First-principles data

We ran rev-vdW-DF2 on the reaction Ru(CH3)Cp(CO)2* → Ru(CH2)Cp(CO)2* + H* on Ru(0001) precovered with 1.9 (Cp) per nm² (1.59 nm² of surface per periodic cell) (remark: this method missed its lab check on clean surfaces' barriers) and found that its forward activation barrier from the adsorbed reactant is 0.56 eV and its E_a,app (from the gas-phase reactant) is -2.31 eV.
We ran optB88-vdW//rev-vdW-DF2 on the reaction Rh(EtCp)(cod)* → Rh(EtCp)* + cod* on Rh(211) precovered with 7.9 NH per nm² (1.78 nm² cell, cod: 1,5-cyclooctadiene) (remark: the same calculation in rev-vdW-DF2 missed its lab check on clean surfaces' barriers; DFT didn't follow the whole path) and found that its forward activation barrier from the adsorbed reactant is 1.72 eV and its E_a,app (from the gas-phase reactant) is 0.56 eV.
When the reaction Cu(dmap)* → Cu(CH3N(CH3)CH2C(CH3)O)* + H* on Al/Cu-terminated η2-CuAl(001) (axes b < c < a) (dmap: 1-dimethylamino-2-propoxide) is calculated with rev-vdW-DF2 (remark: this method missed its lab check; the barrier may be too low, as DFT didn't follow the whole path), the forward activation barrier from the adsorbed reactant is 1.41 eV.
When the dissociation of adsorbed CHNH2 into adsorbed CNH2 and H on the Al/Ru-terminated RuAl(110) surface is calculated with optB88-vdW//rev-vdW-DF2 (remark: the same calculation in rev-vdW-DF2 missed its lab check), the forward activation barrier from the adsorbed reactant is 0.39 eV.
We ran rev-vdW-DF2 on the reaction CNH2* → NH2* + C* on Al-terminated Ni2Al3(10-11) (remark: this method missed its lab check) and found that its forward activation barrier from the adsorbed reactant is 0.62 eV.
When the SiHF2* → SiHF* + F* step on ZrSi2(021) with Si termination and axes c < a < b is calculated with r²SCAN+rVV10//rev-vdW-DF2 (remark: the same calculation in rev-vdW-DF2 missed its lab check), the forward activation barrier from the adsorbed reactant is 1.09 eV.
We ran rev-vdW-DF2 on the reaction Ir(cod)(Cp)* → Ir(cyclo[CCH2CH2CHCHCH2CH2CH])(Cp)* + H* on Ir(211) precovered with 7.7 O per nm² (1.82 nm² cell, cod: 1,5-cyclooctadiene) (remark: this method missed its lab check on clean surfaces' barriers; the barrier may be too high, as the path starts above the reactants' lowest state; the barrier may be too low, as DFT didn't follow the whole path; DFT didn't follow the whole path) and found that its forward activation barrier from the adsorbed reactant is 1.45 eV.
When the reaction CH3C(CH2)N* → CH3C(CH)N* + H* on Al/Cu-terminated θ-CuAl2(101) is calculated with r²SCAN+rVV10//rev-vdW-DF2 (remark: the same calculation in rev-vdW-DF2 missed its lab check; the surface itself rearranges), the forward activation barrier from the adsorbed reactant is 1.10 eV.